Simulation summary

When CaNiGeN (#129) is calculated with r²SCAN, the energy width ΔE of the hyperbolic window is 0.00 eV and the average interband ε₂ between 800 and 2500 nm is 6.8.

When Pd3Au2In8 (#65) is calculated with r²SCAN, the energy width ΔE of the hyperbolic window is 0.00 eV and the average interband ε₂ between 800 and 2500 nm is 41.

When SrIr2In9 (P6/mmm) is calculated with r²SCAN, the energy width ΔE of the hyperbolic window is 0.00 eV and the average interband ε₂ between 800 and 2500 nm is 28.

We ran r²SCAN on BaRhPdAs2 (#119) and found that its energy width ΔE of the hyperbolic window is 0.00 eV and its average interband ε₂ between 800 and 2500 nm is 18.

We ran r²SCAN on Zr3Ru2Ag (#123) and found that its energy width ΔE of the hyperbolic window is 0.00 eV and its average interband ε₂ between 800 and 2500 nm is 37.

We ran r²SCAN on La3Pd2Sn7 (Cmmm) and found that its energy width ΔE of the hyperbolic window is 0.00 eV and its average interband ε₂ between 800 and 2500 nm is 42.

We ran r²SCAN on LaTa2N4 (Cmcm) and found that its energy width ΔE of the hyperbolic window is 0.67 eV and its average interband ε₂ between 800 and 2500 nm is 3.9.

When SrPtSi3 (I4mm) is calculated with r²SCAN, the energy width ΔE of the hyperbolic window is 0.00 eV and the average interband ε₂ between 800 and 2500 nm is 37.